First-principles data

Sr2CaF7 [C2/m] was studied in r2SCAN meta-GGA, where its average volume per atom equals 14.1 A^3/atom. Within r²SCAN+rVV10, RbSnPSe4 [P2_1/m] is found to have an energy above the convex hull of 43 meV/atom, an E_coh of 3.26 eV per atom, a volumetric mass density of 4.48 g/cm^3 and an E_form (SOC) of -0.587 eV per atom. Within r2SCAN meta-GGA, Co4RhIr [Immm] is found to have a density of states at the Fermi level of 0.52 per eV per atom. LaHgO2Cl [P2_1/m] was studied in r²SCAN + spin-orbit coupling, where its E_g (r2SCAN+SOC) equals 3.22 eV. CrCo5Pt6 [Immm] was studied in r2SCAN meta-GGA, where its magnitude of the Cr spin magnetic moment with spin-orbit coupling equals 2.98 μ_B, its magnitude of the Co spin magnetic moment with spin-orbit coupling equals 2.17 μ_B, its magnitude of the Pt spin magnetic moment with spin-orbit coupling equals 0.29 μ_B and its total m_s (with SOC) equals 8.78 μB per formula unit. SrZrPt2 [P4/mmm] was studied in r2SCAN meta-GGA (remark: metallic, and in good metals electrons carry most of the heat), where its Wiedemann–Franz estimate of the electron thermal conductivity in PBEsol at 300 K equals 43 W/m-K, its B/G equals 2.50, its longitudinal wave velocity equals 3.69 km/s, its transverse speed of sound equals 1.88 km/s, its Debye velocity equals 2.11 km/s, its T_D equals 225 K and its κ_L,min equals 0.53 W/m-K. Within r2SCAN meta-GGA, SrIrZnSn2 [P4/nmm] is found to have a color coordinate L* of 80, an a* coordinate in CIELAB color space of 0.00, a b* of 10 and a C* (CIELAB color) of 10. Within r²SCAN+rVV10, CsCdNpSe3 [Cmcm] is found to have an average volume per atom of 32.3 A^3/atom. Within r²SCAN+rVV10, NH4I3 [Pnma] is found to have a nitrogen 2p occupation number per atom of 4.2, a VBM-referenced center of mass of the occupied N 2p partial DOS of -8.78 eV, a hydrogen 1s occupation number per atom of 0.5, a VBM-referenced center of mass of the occupied H 1s partial DOS of -8.79 eV, an iodine 5p occupation number per atom of 5.2 and a VBM-referenced center of mass of the occupied I 5p partial DOS of -1.44 eV. Hf2Rh3Pt3 [Pmmm] was studied in r2SCAN meta-GGA (remark: metallic, and in good metals electrons carry most of the heat), where its B/G equals 1.91, its longitudinal wave velocity equals 5.01 km/s, its transverse speed of sound equals 2.78 km/s, its Debye velocity equals 3.10 km/s, its T_D equals 371 K and its κ_L,min equals 0.95 W/m-K. Cs4PoS [P4/mmm] was studied in r²SCAN+rVV10, where its average volume per atom equals 51.9 A^3/atom. Within r2SCAN meta-GGA, Fe2ZnGa [P4/mmm] is found to have a color coordinate L* of 75, an a* coordinate in CIELAB color space of 1, a b* of 0.00 and a C* (CIELAB color) of 1.